Relaxed structures from a DFT study of Al on Ga's site at the As core of the 90° Shockley partial in GaAs (F-43m)

They can include metastable forms and reference structures, such as a clean host or a free molecule. Learned potentials proposed many of the starting structures, and made any amorphous part.

The defect in the dipole's cell (AlAs288Ga287), relaxed in r2SCAN:
576
Lattice="19.6274 -19.6999 0.0151 21.968 19.6999 -0.0305 0 0 16.0337" pbc="T T T"
Ga 22.723 -15.998 0.01
As 15.68 -13.53 0.01
As 22.624 -13.541 0.007
Ga 18.003 -12.709 0.011
As 10.981 -10.249 0.021
As 17.97 -10.249 0.007
Ga 20.292 -9.435 0.007
As 20.325 -6.975 0.005
As 27.201 -6.992 -0.001
Ga 22.642 -6.153 0.002
Ga 29.505 -6.203 0.018
Ga 8.596 -6.114 0.017
Ga 15.705 -6.138 0
As 8.503 -3.658 0.017
As 22.765 -3.692 0.001
As 29.561 -3.745 0.012
Ga 3.809 -2.865 0.014
Ga 18.192 -2.867 0.001
Ga 25.084 -2.863 -0.007
As 18.535 -0.423 0
Ga 1.104 0.415 0.021
As 35.445 2.828 0.003
As 21.142 2.871 -0.004
As 14.36 2.999 -0.01
Ga 16.642 3.749 -0.001
Ga 23.472 3.709 -0.007
Ga 37.757 3.713 -0.013
As 30.602 6.108 0.03
As 16.711 6.184 0.005
As 23.582 6.163 -0.003
Ga 19.003 6.99 -0.002
Ga 25.911 6.978 0.002
Ga 32.939 6.962 -0.001
As 12.133 9.408 -0.014
As 19.023 9.437 0.002
As 25.947 9.438 -0.002
Ga 14.428 10.202 0.025
Ga 21.319 10.264 -0.006
Ga 28.272 10.263 0.01
As 21.28 12.719 -0.01
As 28.246 12.727 -0.006
Ga 16.686 13.462 -0.009
Ga 23.582 13.544 -0.013
As 23.472 15.999 -0.022
Ga 18.847 16.799 -0.02
As 3.445 -0.415 0.077
Ga 7.908 0.397 0.057
Ga 30.586 3.622 0.085
As 14.403 12.642 0.068
Ga 31.871 -3.017 0.215
Ga 13.889 0.617 0.269
As 32.428 -0.627 0.724
Ga 11.644 0.607 1.302
As 34.722 -0.616 1.742
Ga 12.18 -6.048 1.943
As 12.242 -3.566 1.851
As 28.791 -0.475 1.949
Ga 24.328 0.427 1.932
As 10.97 2.929 1.894
Ga 8.704 7.007 1.944
As 16.982 -16.815 2.011
Ga 19.287 -15.985 2.015
As 19.171 -13.533 2.012
As 26.046 -13.508 1.988
Ga 14.473 -12.741 2.016
Ga 21.477 -12.715 2.009
As 14.467 -10.259 2.009
As 21.44 -10.26 2.008
As 28.306 -10.261 1.988
Ga 30.615 -9.512 2.001
Ga 9.817 -9.385 2.03
Ga 16.803 -9.431 2.014
Ga 23.742 -9.434 2.006
As 30.605 -7.083 2.008
As 16.842 -6.963 2.018
As 23.77 -6.982 2.005
As 9.829 -6.894 2.016
Ga 19.179 -6.152 2.011
Ga 26.074 -6.176 2.001
As 5.024 -3.669 2.026
As 19.307 -3.691 2.016
As 26.167 -3.718 1.998
Ga 35.104 -3.036 2.008
Ga 21.644 -2.857 2.001
Ga 28.47 -2.933 2.013
Ga 14.686 -2.808 1.978
As 21.974 -0.409 1.984
Ga 17.502 0.411 2.031
Ga 39.271 0.432 1.971
As 4.238 2.87 1.999
As 17.717 2.868 2.004
As 24.637 2.874 1.987
Ga 34.155 3.577 2.008
Ga 20.019 3.698 2.003
Ga 27.009 3.672 1.997
Ga 6.492 3.751 1.96
Ga 13.212 3.817 1.968
As 27.089 6.141 2
As 34.102 6.077 1.995
As 13.27 6.236 2.001
As 20.128 6.154 2.002
Ga 29.436 6.947 2.041
Ga 15.574 6.982 2.01
Ga 22.435 6.988 2.002
As 15.581 9.418 2.025
As 22.471 9.446 2.001
As 29.463 9.434 2.014
Ga 17.87 10.239 2.008
Ga 24.786 10.273 2.001
As 17.83 12.687 2.007
As 24.76 12.733 1.995
Ga 20.115 13.523 1.996
Ga 27.079 13.571 2.001
As 20.003 15.977 1.983
Ga 22.283 16.816 1.98
As 21.956 19.273 1.985
Ga 32.889 -6.305 2.115
Ga 7.345 -2.791 2.063
As 15.212 -0.399 2.06
Ga 4.647 0.422 2.065
As 31.708 2.773 2.138
As 32.853 -3.873 2.239
As 7.03 -0.339 2.202
Ga 31.034 0.398 2.454
As 11.756 -0.361 3.632
Ga 11.193 -2.749 3.912
As 38.073 -0.429 3.914
Ga 27.646 0.406 3.903
Ga 35.691 0.416 3.879
Ga 9.858 3.798 3.923
As 9.846 6.23 3.941
As 20.439 -16.824 4.018
Ga 22.732 -15.996 4.021
As 15.677 -13.541 4.015
As 22.619 -13.545 4.014
Ga 18.001 -12.717 4.014
Ga 24.91 -12.724 4.007
As 10.982 -10.259 4.026
As 17.972 -10.259 4.013
As 24.866 -10.277 4.007
Ga 27.161 -9.481 3.997
Ga 13.306 -9.384 4.005
Ga 20.292 -9.441 4.011
As 20.329 -6.983 4.01
As 27.158 -7.046 4.005
As 13.325 -6.896 3.983
Ga 29.467 -6.336 4.011
Ga 22.641 -6.154 4.007
Ga 15.682 -6.108 4.02
Ga 8.674 -5.999 4.027
As 29.46 -3.92 4.001
As 36.235 -3.769 4.031
As 22.761 -3.698 4.003
As 15.78 -3.642 4.029
As 8.7 -3.492 4.031
Ga 3.784 -2.877 4.019
Ga 25.075 -2.876 3.998
Ga 18.162 -2.848 4.017
As 3.442 -0.423 4.017
As 25.348 -0.422 3.973
Ga 1.125 0.421 3.994
Ga 14.055 0.395 4.046
Ga 20.873 0.421 4.022
As 28.149 2.83 4.024
As 14.286 2.868 3.956
As 21.155 2.872 4.003
As 35.415 2.859 3.996
As 7.574 2.996 3.989
Ga 16.58 3.682 4.001
Ga 23.486 3.704 3.995
Ga 37.754 3.701 3.978
As 16.681 6.137 4.011
As 23.596 6.165 4
Ga 32.941 6.948 4.008
Ga 12.136 7.014 4.002
Ga 18.98 6.96 4.006
Ga 25.926 6.99 4.001
As 12.128 9.441 4.009
As 19.01 9.413 4.007
As 25.97 9.459 4.001
Ga 14.438 10.192 4.038
Ga 21.307 10.25 4.005
Ga 28.301 10.304 4.01
As 21.27 12.706 4
As 28.307 12.787 3.999
Ga 16.687 13.48 4.019
Ga 23.572 13.532 3.996
As 23.454 15.986 3.987
Ga 18.849 16.818 3.98
As 18.525 -0.406 4.075
Ga 30.57 3.614 4.133
As 30.597 6.1 4.073
As 14.421 12.621 4.078
Ga 31.669 -3.045 4.243
Ga 8.07 0.607 4.288
As 31.154 -0.64 4.771
Ga 10.309 0.597 5.326
As 28.851 -0.623 5.762
As 34.776 -0.48 5.927
Ga 39.249 0.42 5.928
As 10.941 2.921 5.905
As 16.959 -16.824 6.016
Ga 19.272 -15.996 6.02
As 19.161 -13.541 6.022
As 26.044 -13.506 6.025
Ga 14.51 -12.699 6.019
Ga 21.47 -12.724 6.02
As 21.432 -10.268 6.017
As 28.309 -10.262 6.001
As 14.486 -10.232 6.006
Ga 30.609 -9.486 6.029
Ga 9.818 -9.39 6.03
Ga 16.818 -9.422 6.015
Ga 23.734 -9.445 6.01
As 30.603 -7.056 6.038
As 16.856 -6.963 6.01
As 23.756 -6.995 6.013
As 9.829 -6.899 6.028
Ga 19.189 -6.152 6.013
Ga 26.06 -6.205 6.011
Ga 12.176 -6.05 6.007
As 26.127 -3.758 6.011
As 4.999 -3.699 6.014
As 19.318 -3.696 6.008
As 12.229 -3.563 6.005
Ga 28.425 -3.027 5.986
Ga 21.653 -2.864 6.009
Ga 35.077 -2.944 6.018
Ga 7.306 -2.811 6.013
As 21.989 -0.417 6.017
Ga 24.306 0.439 5.997
As 4.234 2.876 6.013
As 17.696 2.864 6.011
As 24.621 2.884 6.008
Ga 13.231 3.71 5.969
Ga 20.013 3.687 6.004
Ga 26.976 3.701 6.001
Ga 34.235 3.693 6.038
Ga 6.499 3.754 6.018
As 20.123 6.146 6.009
As 13.257 6.16 5.99
As 27.077 6.161 6.013
As 34.155 6.155 6.011
Ga 8.709 6.998 5.962
Ga 15.554 6.956 6.017
Ga 22.433 6.976 6.004
Ga 29.421 6.976 6.049
As 15.574 9.398 6.038
As 22.468 9.434 6.006
As 29.457 9.452 6.022
Ga 17.867 10.219 6.011
Ga 24.783 10.258 6.005
As 17.838 12.665 6.01
As 24.75 12.717 5.999
Ga 20.115 13.528 6.002
Ga 27.066 13.548 5.997
As 20.004 15.987 5.989
Ga 22.286 16.826 5.989
As 21.973 19.285 5.965
Ga 32.898 -6.293 6.092
Ga 14.642 -2.78 6.056
As 6.749 -0.402 6.094
Ga 4.469 0.413 6.055
Ga 17.326 0.419 6.071
As 32.866 -3.859 6.172
As 14.932 -0.331 6.197
As 31.908 2.826 6.152
Ga 32.55 0.443 6.46
As 10.198 -0.388 7.636
Ga 10.815 -2.774 7.912
As 25.507 -0.421 7.938
Ga 27.899 0.419 7.898
Ga 35.929 0.392 7.883
Ga 9.873 3.768 7.925
As 20.43 -16.826 8.027
Ga 22.723 -15.998 8.026
As 15.68 -13.53 8.027
As 22.624 -13.541 8.023
Ga 18.003 -12.708 8.028
Ga 24.907 -12.681 8.016
As 10.981 -10.249 8.038
As 17.971 -10.248 8.025
As 24.88 -10.237 8.015
Ga 13.315 -9.413 8.014
Ga 20.292 -9.435 8.021
Ga 27.184 -9.44 8.005
As 20.326 -6.975 8.023
As 27.201 -6.992 8.016
As 13.356 -6.941 7.99
Ga 22.643 -6.153 8.019
Ga 29.505 -6.203 8.035
Ga 8.596 -6.114 8.034
Ga 15.705 -6.138 8.017
As 36.226 -3.795 8.005
As 8.503 -3.658 8.033
As 15.833 -3.682 8.011
As 22.765 -3.692 8.017
As 29.561 -3.745 8.029
Ga 3.809 -2.865 8.031
Ga 18.192 -2.867 8.016
Ga 25.084 -2.863 8.01
As 18.535 -0.423 8.017
As 38.224 -0.436 7.965
Ga 1.104 0.415 8.038
Ga 20.855 0.422 8
As 35.445 2.828 8.02
As 7.63 2.877 7.998
As 21.142 2.871 8.012
As 28.186 2.858 7.983
As 14.36 2.999 8.007
Ga 16.642 3.749 8.016
Ga 23.472 3.709 8.01
Ga 37.757 3.713 8.005
As 30.602 6.108 8.047
As 9.841 6.202 7.961
As 16.711 6.184 8.022
As 23.582 6.163 8.014
Ga 12.138 6.976 7.992
Ga 19.003 6.99 8.015
Ga 25.911 6.978 8.019
Ga 32.939 6.962 8.016
As 12.133 9.408 8.003
As 19.023 9.437 8.019
As 25.947 9.438 8.015
Ga 14.428 10.202 8.042
Ga 21.319 10.264 8.011
Ga 28.272 10.263 8.027
As 21.28 12.719 8.007
As 28.246 12.727 8.011
Ga 16.686 13.462 8.007
Ga 23.582 13.544 8.004
As 23.472 15.999 7.995
Ga 18.847 16.799 7.996
As 3.445 -0.415 8.094
Ga 7.908 0.397 8.074
Ga 30.586 3.622 8.102
As 14.403 12.642 8.085
Ga 31.871 -3.017 8.232
Ga 13.889 0.617 8.285
As 32.428 -0.627 8.741
Ga 11.644 0.607 9.318
As 34.722 -0.616 9.759
As 12.242 -3.566 9.868
Ga 24.328 0.427 9.949
As 10.97 2.929 9.911
As 16.982 -16.815 10.028
Ga 19.287 -15.984 10.032
As 19.171 -13.532 10.029
As 26.046 -13.508 10.005
Ga 14.473 -12.741 10.032
Ga 21.478 -12.716 10.024
As 14.466 -10.259 10.025
As 21.44 -10.26 10.024
As 28.306 -10.261 10.005
Ga 30.615 -9.512 10.018
Ga 9.818 -9.385 10.046
Ga 16.8 -9.432 10.031
Ga 23.743 -9.435 10.021
As 30.605 -7.083 10.024
As 16.842 -6.963 10.035
As 23.77 -6.982 10.022
As 9.829 -6.894 10.033
Ga 26.074 -6.176 10.017
Ga 19.179 -6.149 10.029
Ga 12.18 -6.048 9.959
As 5.024 -3.669 10.043
As 19.307 -3.69 10.032
As 26.167 -3.718 10.014
Ga 35.104 -3.036 10.025
Ga 21.644 -2.857 10.018
Ga 28.47 -2.933 10.03
Ga 14.686 -2.808 9.995
As 28.791 -0.475 9.965
As 21.973 -0.409 10.001
Ga 17.502 0.411 10.048
Ga 39.27 0.432 9.988
As 4.237 2.871 10.016
As 17.717 2.868 10.021
As 24.637 2.874 10.004
Ga 34.155 3.577 10.025
Ga 20.019 3.698 10.02
Ga 27.009 3.672 10.014
Ga 6.492 3.751 9.976
Ga 13.212 3.817 9.985
As 27.089 6.141 10.017
As 34.102 6.077 10.011
As 13.27 6.236 10.018
As 20.128 6.154 10.019
Ga 8.704 7.008 9.961
Ga 15.574 6.982 10.026
Ga 22.435 6.988 10.019
As 15.581 9.418 10.042
As 22.472 9.446 10.018
As 29.463 9.434 10.031
Ga 17.87 10.239 10.024
Ga 24.786 10.273 10.018
As 17.83 12.687 10.023
As 24.76 12.733 10.012
Ga 20.115 13.523 10.013
Ga 27.079 13.571 10.018
As 20.003 15.977 10
Ga 22.283 16.816 9.997
As 21.956 19.273 10.002
Ga 32.889 -6.305 10.132
Ga 7.345 -2.791 10.08
As 15.212 -0.399 10.076
Ga 4.647 0.422 10.082
Ga 29.436 6.947 10.057
As 7.03 -0.339 10.219
As 31.708 2.773 10.155
As 32.853 -3.873 10.256
Ga 31.034 0.398 10.47
As 11.756 -0.361 11.649
Ga 11.193 -2.749 11.929
As 38.073 -0.429 11.93
Ga 27.646 0.406 11.92
Ga 35.691 0.416 11.896
Ga 9.858 3.798 11.94
As 20.439 -16.823 12.034
Ga 22.732 -15.995 12.038
As 15.676 -13.542 12.032
As 22.619 -13.545 12.031
Ga 17.999 -12.718 12.031
Ga 24.91 -12.724 12.024
As 10.982 -10.259 12.043
As 17.972 -10.258 12.029
As 24.865 -10.277 12.024
Ga 27.16 -9.481 12.014
Ga 13.306 -9.384 12.022
Al 20.291 -9.44 12.028
As 20.331 -6.983 12.027
As 27.158 -7.047 12.022
As 13.325 -6.896 11.999
Ga 29.467 -6.336 12.028
Ga 22.642 -6.151 12.023
Ga 15.682 -6.107 12.037
Ga 8.674 -5.999 12.044
As 29.46 -3.92 12.018
As 36.235 -3.769 12.048
As 22.762 -3.697 12.019
As 15.78 -3.641 12.046
As 8.7 -3.492 12.047
Ga 3.783 -2.877 12.035
Ga 25.075 -2.875 12.015
Ga 18.162 -2.848 12.034
As 3.442 -0.422 12.034
As 25.348 -0.422 11.99
Ga 1.125 0.421 12.011
Ga 20.873 0.421 12.039
As 28.149 2.83 12.041
As 14.286 2.869 11.973
As 21.155 2.872 12.02
As 35.415 2.859 12.013
As 7.574 2.996 12.006
Ga 16.58 3.682 12.018
Ga 23.486 3.704 12.012
Ga 37.754 3.701 11.995
As 16.681 6.137 12.028
As 9.846 6.23 11.958
As 23.596 6.166 12.017
Ga 32.941 6.948 12.025
Ga 12.136 7.014 12.019
Ga 18.98 6.96 12.022
Ga 25.926 6.99 12.018
As 12.128 9.441 12.026
As 19.01 9.413 12.024
As 25.97 9.459 12.017
Ga 21.307 10.25 12.022
Ga 28.301 10.304 12.027
As 21.27 12.706 12.017
As 28.307 12.787 12.016
Ga 16.687 13.48 12.035
Ga 23.572 13.533 12.013
As 23.454 15.987 12.003
Ga 18.849 16.818 11.997
As 18.525 -0.405 12.092
Ga 14.055 0.395 12.063
Ga 30.569 3.614 12.149
As 30.597 6.1 12.09
Ga 14.438 10.191 12.054
As 14.421 12.621 12.095
Ga 31.668 -3.045 12.259
Ga 8.07 0.607 12.305
As 31.154 -0.64 12.787
Ga 10.309 0.598 13.343
As 28.851 -0.623 13.779
As 34.776 -0.48 13.944
Ga 39.249 0.42 13.945
As 10.941 2.921 13.921
As 16.959 -16.824 14.033
Ga 19.272 -15.996 14.037
As 19.161 -13.54 14.038
As 26.044 -13.506 14.042
Ga 14.51 -12.699 14.036
Ga 21.471 -12.725 14.039
As 21.431 -10.268 14.034
As 28.308 -10.262 14.018
As 14.484 -10.232 14.023
Ga 30.609 -9.487 14.046
Ga 9.818 -9.39 14.047
Ga 16.815 -9.423 14.032
Ga 23.734 -9.446 14.028
As 16.856 -6.963 14.026
As 23.755 -6.995 14.029
As 9.828 -6.899 14.045
Ga 26.06 -6.205 14.028
Ga 19.19 -6.149 14.029
Ga 12.176 -6.05 14.024
As 26.127 -3.758 14.028
As 4.999 -3.699 14.031
As 19.317 -3.695 14.026
As 12.229 -3.563 14.022
Ga 28.425 -3.028 14.002
Ga 21.653 -2.863 14.026
Ga 35.077 -2.945 14.035
Ga 7.306 -2.811 14.03
As 21.989 -0.417 14.034
Ga 24.306 0.439 14.014
As 4.234 2.876 14.03
As 17.696 2.864 14.028
As 24.621 2.884 14.025
Ga 13.231 3.71 13.986
Ga 20.013 3.687 14.021
Ga 26.976 3.701 14.018
Ga 6.499 3.754 14.035
As 20.123 6.146 14.026
As 13.256 6.16 14.007
As 27.077 6.161 14.03
As 34.155 6.155 14.028
Ga 8.709 6.998 13.979
Ga 15.554 6.956 14.034
Ga 22.433 6.976 14.021
As 22.468 9.434 14.023
As 29.457 9.452 14.039
Ga 17.867 10.219 14.028
Ga 24.783 10.258 14.021
As 17.838 12.665 14.027
As 24.75 12.717 14.016
Ga 20.115 13.528 14.019
Ga 27.066 13.548 14.014
As 20.004 15.987 14.006
Ga 22.286 16.826 14.006
As 21.973 19.285 13.981
As 30.603 -7.056 14.055
Ga 32.898 -6.293 14.109
Ga 14.642 -2.78 14.073
As 6.749 -0.401 14.111
Ga 4.469 0.413 14.071
Ga 17.326 0.419 14.088
Ga 34.235 3.693 14.055
Ga 29.421 6.976 14.066
As 15.574 9.398 14.055
As 32.866 -3.859 14.189
As 14.932 -0.331 14.214
As 31.908 2.826 14.169
Ga 32.55 0.443 14.477
As 10.199 -0.388 15.653
Ga 10.815 -2.774 15.929
Ga 27.899 0.419 15.915
Ga 35.929 0.392 15.899
Ga 9.873 3.768 15.942
As 20.431 -16.826 16.043
Ga 24.906 -12.681 16.033
As 24.88 -10.237 16.033
Ga 13.315 -9.413 16.032
Ga 27.183 -9.44 16.022
As 13.356 -6.941 16.007
As 36.226 -3.795 16.022
As 15.833 -3.682 16.028
As 25.507 -0.421 15.955
As 38.224 -0.436 15.982
Ga 20.855 0.422 16.017
As 7.63 2.877 16.015
As 28.186 2.858 16
As 9.841 6.202 15.978
Ga 12.138 6.976 16.009
